Simulation summary

We ran AK13 on BaSrScSbO6 (R3) and found that its mean electronic relative permittivity is 3.957, its long-wavelength refractive index (mean over directions) is 1.989 and its birefringence (extraordinary less ordinary index) is -0.005.
We ran GGA-PBEsol on La3CuPbS7 (lanthanum copper lead sulfide) (P63) (remark: doubtful) and found that its mean electronic relative permittivity is 9.675 and its long-wavelength refractive index (mean over directions) is 3.111.
We ran GGA-PBEsol on KNaPo (P4/nmm) (remark: doubtful) and found that its mean electronic relative permittivity is 5.215 and its long-wavelength refractive index (mean over directions) is 2.284.
We ran EV93 on Y2O2Te (I4/mmm) (+2% (110) biaxial strain, out-of-plane dimension fixed) and found that its mean electronic relative permittivity is 6.926 and its long-wavelength refractive index (mean over directions) is 2.632.
We ran SG4 on LiNbCoAl (F-43m) (remark: doubtful) and found that its mean electronic relative permittivity is 27.85 and its long-wavelength refractive index (mean over directions) is 5.277.
We ran GGA-PBEsol on Al8N7As (Fmm2) (remark: doubtful) and found that its mean electronic relative permittivity is 5.736 and its long-wavelength refractive index (mean over directions) is 2.395.
We ran EV93 on K2AgAuO2 (C2/m) and found that its mean electronic relative permittivity is 3.440 and its long-wavelength refractive index (mean over directions) is 1.855.
We ran GGA-PBEsol on Cs2Ca2H2Cl3F (Cmme) and found that its mean electronic relative permittivity is 2.968 and its long-wavelength refractive index (mean over directions) is 1.723.
When CaPbTe2 (calcium lead telluride) (P4/mmm) is calculated with GGA-PBEsol (remark: doubtful), the mean electronic relative permittivity is 15.58 and the long-wavelength refractive index (mean over directions) is 3.947.
When CsTaI6 (C2/m) is calculated with GGA-PBEsol (remark: doubtful), the mean electronic relative permittivity is 6.050 and the long-wavelength refractive index (mean over directions) is 2.460.
When SrH2F4 (Fddd) is calculated with GGA-PBEsol, the mean electronic relative permittivity is 2.022 and the long-wavelength refractive index (mean over directions) is 1.422.
When PdGeF6 (R-3m) is calculated with GGA-PBEsol, the mean electronic relative permittivity is 3.139 and the long-wavelength refractive index (mean over directions) is 1.772.
We ran GGA-PBEsol on ordered Ta0.5Nb0.5N (Imm2) (biaxial ε∥ = -1%, (001) plane) (remark: doubtful) and found that its mean electronic relative permittivity is 22.13 and its long-wavelength refractive index (mean over directions) is 4.704.
When ordered Sn1.5SiGe0.5N4 (Cm) is calculated with GGA-PBEsol (remark: doubtful), the mean electronic relative permittivity is 7.040 and the long-wavelength refractive index (mean over directions) is 2.653.
When Pb3Zn3Se5Te (P3m1) is calculated with GGA-PBEsol (remark: doubtful), the mean electronic relative permittivity is 9.249 and the long-wavelength refractive index (mean over directions) is 3.041.
We ran GGA-PBEsol on Zn2PtO4 (zinc platinum oxide) (Cmmm) (remark: doubtful) and found that its mean electronic relative permittivity is 5.436 and its long-wavelength refractive index (mean over directions) is 2.332.